A neutral O vacancy (site 1 of 4) in MgZn6O7 (space group Imm2) (28-atom cell) was studied in r²SCAN, where its mean outward displacement of first-shell atoms from the defect site equals -0.115 Å and its max. displacement of host atoms equals 0.269 Å.
Within r²SCAN, a neutral zirconium-on-vanadium antisite in ordered Hf0.5Zr0.5V2 (space group F-43m) (supercell of 24 atoms) is found to have a mean outward displacement of first-shell atoms from the defect site of 0.175 Å and a max. displacement of host atoms of 0.193 Å.
A neutral phosphorus-site vacancy in SrCaZnPAs (space group Cmc2_1) (supercell of 30 atoms) was studied in r²SCAN, where its mean outward displacement of first-shell atoms from the defect site equals -0.003 Å and its max. displacement of host atoms equals 0.252 Å.
Within r²SCAN, a neutral potassium-site vacancy (site 2 of 3) in K3NaZn2Sn2 (space group Pm) (supercell of 32 atoms) is found to have a mean outward displacement of first-shell atoms from the defect site of -0.083 Å and a max. displacement of host atoms of 0.732 Å.
A neutral Y-on-Ag antisite in YAgS2 (space group P3m1) (36-atom cell) was studied in r²SCAN, where its mean outward displacement of first-shell atoms from the defect site equals 0.010 Å and its max. displacement of host atoms equals 0.122 Å.
Within r2SCAN+D3(BJ), a neutral S vacancy (site 1 of 2) in Sb6S2Se4Te3 (space group P1) (30-atom cell) is found to have a mean outward displacement of first-shell atoms from the defect site of -0.112 Å and a max. displacement of host atoms of 0.451 Å.
Within r²SCAN, a neutral Pd vacancy (site 3 of 3) in La2Pd4Ga3Si (space group C222) (30-atom cell) is found to have a mean outward displacement of first-shell atoms from the defect site of -0.328 Å and a max. displacement of host atoms of 0.720 Å.
Within r²SCAN, a neutral phosphorus-site vacancy (5-fold site) in ordered InP0.5Sb0.5 (space group P-1) (supercell of 36 atoms) is found to have a mean outward displacement of first-shell atoms from the defect site of -0.015 Å and a max. displacement of host atoms of 1.155 Å.
Within r²SCAN, a neutral N vacancy (site 1 of 6) in In5GaN6 (space group Cm) (36-atom cell) is found to have a mean outward displacement of first-shell atoms from the defect site of -0.075 Å and a max. displacement of host atoms of 0.086 Å.
Within GGA-PBEsol, a neutral Se vacancy (3-fold site) in EuMo6Se8 (space group R-3) (30-atom cell) is found to have a mean outward displacement of first-shell atoms from the defect site of -0.027 Å and a max. displacement of host atoms of 0.112 Å.
A neutral nitrogen-site vacancy in Hf4TiCN4 (space group I4/m) (supercell of 30 atoms) was studied in r²SCAN, where its mean outward displacement of first-shell atoms from the defect site equals 0.051 Å and its max. displacement of host atoms equals 0.111 Å.
A neutral selenium-site vacancy (site 1 of 2) in Zn8S4Se3Te (space group Pmm2) (supercell of 32 atoms) was studied in HSE, where its mean outward displacement of first-shell atoms from the defect site equals -0.183 Å and its max. displacement of host atoms equals 0.706 Å.
A neutral hafnium-site vacancy (site 1 of 2) in Hf3FePt12 (space group P4/mmm) (supercell of 32 atoms) was studied in r²SCAN, where its mean outward displacement of first-shell atoms from the defect site equals -0.035 Å and its max. displacement of host atoms equals 0.173 Å.
Within r²SCAN, a neutral sulfur-site vacancy in La5Pb3S (space group P6_3/mcm) (supercell of 36 atoms) is found to have a mean outward displacement of first-shell atoms from the defect site of -0.002 Å and a max. displacement of host atoms of 0.060 Å.
A neutral sulfur-on-thallium antisite in Cu4TlS3 (space group P4/mmm) (supercell of 32 atoms) was studied in r²SCAN, where its mean outward displacement of first-shell atoms from the defect site equals 0.033 Å and its max. displacement of host atoms equals 0.493 Å.
A neutral gold-site vacancy (7-fold site) in BaCa2Au2 (space group Cmc2_1) (supercell of 30 atoms) was studied in r²SCAN, where its mean outward displacement of first-shell atoms from the defect site equals 0.017 Å and its max. displacement of host atoms equals 0.166 Å.
A neutral nitrogen-site vacancy (next to 1 Al, 1 In and 4 Mg) in Mg3InAlN4 (space group Cc) (supercell of 36 atoms) was studied in r²SCAN, where its mean outward displacement of first-shell atoms from the defect site equals 0.089 Å and its max. displacement of host atoms equals 1.034 Å.
A neutral sulfur-site vacancy (site 2 of 5) in Hf2Ti2S5Se3 (space group Pm) (supercell of 24 atoms) was studied in r2SCAN+D3(BJ) (remark: doubtful: the cell, or its vacuum, may be too small for this result), where its mean outward displacement of first-shell atoms from the defect site equals 0.242 Å and its max. displacement of host atoms equals 0.350 Å.
A neutral bismuth-site vacancy (next to 3 Se and 3 Te) in Bi2Sb4Se3Te6 (space group P3m1) (supercell of 45 atoms) was studied in r2SCAN+D3(BJ), where its mean outward displacement of first-shell atoms from the defect site equals 0.087 Å and its max. displacement of host atoms equals 0.339 Å.
A neutral Nb-on-Al antisite in AlNbO4 (space group P2/c) (48-atom cell) was studied in r²SCAN, where its mean outward displacement of first-shell atoms from the defect site equals 0.113 Å and its max. displacement of host atoms equals 0.151 Å.
Within r²SCAN, a neutral Pd-on-Ta antisite in TaPdCu4 (space group F-43m) (24-atom cell) is found to have a mean outward displacement of first-shell atoms from the defect site of 0.015 Å and a max. displacement of host atoms of 0.129 Å.
Within r²SCAN, a neutral Ti vacancy (site 1 of 2) in Ti4V3C2N5 (space group P-1) (28-atom cell) is found to have a mean outward displacement of first-shell atoms from the defect site of 0.052 Å and a max. displacement of host atoms of 0.159 Å.
Within r²SCAN, a neutral lanthanum-site vacancy (14-fold site) in ordered Mg0.75Zn0.25La (space group P4/mmm) (supercell of 32 atoms) is found to have a mean outward displacement of first-shell atoms from the defect site of -0.058 Å and a max. displacement of host atoms of 0.874 Å.
A neutral oxygen-site vacancy (next to 1 Nb and 2 Ni) in NiNbO4 (space group I4_1md) (supercell of 36 atoms) was studied in r²SCAN, where its mean outward displacement of first-shell atoms from the defect site equals 0.234 Å and its max. displacement of host atoms equals 0.436 Å.